CsLiCl2 (C2/c) by r2SCAN+rVV10 => ρ_calc 3.03 g/cm^3, formation energy with respect to competing phases 2 meV atom⁻¹, cohesive energy Ec 3.49 eV atom⁻¹
Ti2AsTe2 (P-3m1) by r2SCAN+D4 => E_form -0.94 eV atom⁻¹
MgTi2Co4Be (P4/mmm) by DFT (PBE) => cell volume per atom 12.0 Å3/atom
CsCeTa2O7 (P4/mmm) by r2SCAN meta-GGA => compression modulus 86 GPa
Mg3Au (P213) by r2SCAN meta-GGA => net magnetization 0.00 μ_B/atom
Ba2ZnGe3 (P6/mmm) by r2SCAN+rVV10 => ρ_calc 5.73 g/cm^3, cohesive energy Ec 3.67 eV atom⁻¹, DOS(EF) 0.38 per eV per atom
LiNbN2 (P2/c) by HSE06 hybrid DFT => theoretical band gap 1.95 eV
Cs4PtI2 (Fd-3m) by DFT (PBE) => E_form -0.84 eV atom⁻¹
TiNi3 (P63/mmc) by r2SCAN meta-GGA => ρ_calc 8.16 g/cm^3, formation energy with respect to competing phases 15 meV atom⁻¹, cohesive energy Ec 5.11 eV atom⁻¹, DOS(EF) 0.28 per eV per atom
PaN2 (C2/c) by r2SCAN meta-GGA => theoretical band gap 0.00 eV
silver perrhenate (I41/a) by evGW0 from PBE => minimum direct band gap (evGW0) 4.58 eV
phosphorus tribromide (R-3) by r2SCAN+D4 => ρ_calc 3.31 g/cm^3, formation energy with respect to competing phases 10 meV atom⁻¹ [lab value: PBr3 (Pnma): density 3.47 g/cm³ (from unit cell)]